ScCu2Si(001) surface (Cmcm), film thickness 6.3 Å
functional: DFT-PBEsol
surface energy γ: 2.0 J m-2

MgPtCuIn(110) surface (F-43m), film thickness 4.5 Å
functional: r2SCAN+SOC
surface energy γ: 1.0 J m-2

Mn2TiSe4 (Cm), (010) surface, 3.5 Å film
functional: PET-OMat-S (machine-learned potential)
surface energy γ: 0.1 J m-2

Ru5Ir4(100) surface (I4/mmm), film thickness 8.0 Å
functional: PET-MAD-S 1.6 (machine-learned potential)
surface energy γ: 3.1 J m-2

Y5AuTe4(001) surface (I4/m), film thickness 9.1 Å
functional: PET-OMAD-S (machine-learned potential)
surface energy γ: 0.5 J m-2

9R Li(0001) surface, film thickness 22.3 Å
functional: PET-MAD-S 1.6 (machine-learned potential)
surface energy γ: 0.5 J m-2

BaAgCuSb2(100) surface (P4/nmm), film thickness 9.4 Å
functional: DFT-PBEsol
surface energy γ: 0.7 J m-2

ScNiP(010) surface (Pnma), film thickness 5.6 Å
functional: DFT-PBEsol
surface energy γ: 2.2 J m-2

VFe4AlSi2(11-20) surface (R-3m), film thickness 9.8 Å
functional: DFT-r2SCAN
surface energy γ: 2.9 J m-2

Pd2AsTe(010) surface (P2_1/c), film thickness 9.7 Å
functional: DFT-HSE06
remark: doubtful: it includes the strain energy of another functional's geometry
surface energy γ: 0.7 J m-2

CrRh2(001) surface (I4_1/amd), film thickness 11.3 Å
functional: DFT-PBEsol
surface energy γ: 3.0 J m-2

Cd3S2Te(100) surface (Imm2), film thickness 4.3 Å
functional: DFT-HSE06
surface energy γ: 0.2 J m-2

Li2ZrO3(010) surface (Cmmm), film thickness 9.5 Å
functional: MACE-MPA-0 (machine-learned potential)
surface energy γ: 0.5 J m-2

Co7Ni2(0001) surface (P-31m), film thickness 12.0 Å
functional: DFT-r2SCAN
surface energy γ: 2.4 J m-2

Sr3Cu4Al2 (C2/m), (110) surface, 16.0 Å film
functional: DFT-PBEsol
surface energy γ: 1.0 J m-2

MgZn3Se3Te(11-20) surface (R3m), film thickness 10.3 Å
functional: DFT-r2SCAN
surface energy γ: 0.4 J m-2